Compound & Space group & System & Method & Calculated electronic band gap [eV] \\
\hline
V$_{2}$MoO$_{8}$ & C2/m & at a pressure of 6 GPa & HSE06 & 0.90 \\
Zr$_{3}$Pd$_{4}$Sb$_{4}$ & I$\bar{4}$2m & - & HSE06 & 0.95 \\
Co$_{6}$Mg$_{3}$Al$_{2}$Si & Immm & at a pressure of 3 GPa & HSE06 & 0.00 \\
Ba$_{4}$PbO$_{5}$ & I4/m & - & HSE06 & 3.07 \\